pristine TiN (100) facet, surface Ti atom (bonded to 5 N, and to Br of the adsorbate; 0.1 Å below the adsorbate-free surface's top heavy atom; one of 4 alike) beside intact adsorbed HfBr4, coverage 0.86 per nm² by r2SCAN on r2SCAN+rVV10 geometries => Bader charge of Ti (ground state) 1.78 e, Bader charge of Ti (with the core hole, counting its charge) 1.41 e
bare C54-TiSi2(001), surface Ti atom (bonded to 7 Si, and to Cl of the adsorbate; level with the adsorbate-free surface's top heavy atom) beside adsorbed atomic Cl, coverage 0.64 per nm² by r2SCAN on r2SCAN+rVV10 geometries (remark: the thin slab distorts; the surface is metastable, as it has a lower form; includes a rearrangement of the slab; a bond of the surface opens) => Bader charge of Ti (ground state) 1.26 e, Bader charge of Ti (with the core hole, counting its charge) 0.87 e